Computed values

Q: What does rev-vdW-DF2 give for AlB4N5 (space group I-4) (+3% isotropic strain within the (001) plane)?
A: The computed band-gap energy is 3.62 eV.

Task: estimate the BEEF-vdW result for TaSnSSe3 (space group P3m1).
Answer: computed band-gap energy 0.00 eV

Q: What does HISS+SOC give for SBr (space group Aea2) (at a pressure of 6 GPa)?
A: The computed band-gap energy is 2.91 eV.

Task: estimate the HSE06 result for Sr2IrH5 (space group I4mm) ([001] axis strained uniaxially by +1.2%).
Answer: computed band-gap energy 1.22 eV

Experiment gives unstrained ZnS (4H, P63mc) a band gap of 3.85 eV.
Q: What does LDA give for 4H-ZnS (space group P6_3mc) (under uniaxial strain of +2.4% in the [11-20] direction, other dimensions fixed)?
A: The computed band-gap energy is 2.24 eV.

Task: estimate the LDA result for La2NiO2 (space group I4/mmm).
Answer: computed band-gap energy 0.28 eV

Task: estimate the HSE12s result for ordered Hf0.5Zr0.5S2 (space group C2/m) (under uniaxial strain of -4.5% in the [010] direction, other dimensions fixed).
Answer: computed band-gap energy 1.16 eV

Q: What does HSE03 give for Nb3Al5 (space group Pmmm)?
A: The computed band-gap energy is 0.00 eV.

Task: estimate the MS2 result for MgPb2SSe2 (space group P-3m1).
Answer: computed band-gap energy 0.67 eV

Task: estimate the r²SCANh result for InCl3 (space group R-3) (at 3 GPa).
Answer: computed band-gap energy 5.00 eV

Q: What does HSE06 give for TiPdAu (space group I4mm)?
A: The computed band-gap energy is 0.00 eV.

Task: estimate the DD-r²SCANH result for Hf2ZrSe6 (space group R-3).
Answer: computed band-gap energy 1.25 eV

Q: What does HISS give for CuCl3 (space group C2/m) (-3.6% uniaxial strain along [001], other dimensions held)?
A: The computed band-gap energy is 1.94 eV.

Task: estimate the DD-r²SCANH result for MgHgSe2 (space group I-42d) (+2% uniaxial strain along [001]).
Answer: computed band-gap energy 1.99 eV

Task: estimate the HSE06 result for BeZn3S3Se (space group R3m).
Answer: computed band-gap energy 3.54 eV

Task: estimate the PBEsol result for Ag8Al (space group I4/mmm) (+1.5% isotropic strain within the (110) plane).
Answer: computed band-gap energy 0.00 eV